Q: What does HSE06 + spin-orbit coupling give for electrons in GaRhS3 (Pnma)?
A: The S at carrier concentration 1e+18 cm⁻³ and T = 300 K is -641 μV/K, the S at carrier concentration 1e+19 cm⁻³ and T = 300 K is -444 μV/K, the S at carrier concentration 1e+20 cm⁻³ and T = 300 K is -255 μV/K and the S at carrier concentration 1e+21 cm⁻³ and T = 300 K is -107 μV/K.

Task: estimate the r2SCAN + spin-orbit coupling result for YNiBC (P4/nmm) (remark: The undoped crystal's own electrons and holes change the coefficient by 10 μV/K or more up to 10²¹ per cm³ at 300 K, up to 10²¹ at 600 K and up to 10²¹ at 900 K, and the second set's often at heavier doping and lower temperature too. Those values, of which some even have their sign reversed, hang on the overlap, and on giving electrons and holes the same relaxation time. r2SCAN can close a real gap. HSE06 gives these bands no gap).
Answer: thermoelectric power of the undoped crystal parallel to the a axis at 300 K -4 μV/K, thermoelectric power of the undoped crystal parallel to the a axis at 600 K -7 μV/K, thermoelectric power of the undoped crystal parallel to the a axis at 900 K -11 μV/K, intrinsic c-axis thermopower at 300 K -7 μV/K, intrinsic c-axis thermopower at 600 K -12 μV/K and intrinsic c-axis thermopower at 900 K -18 μV/K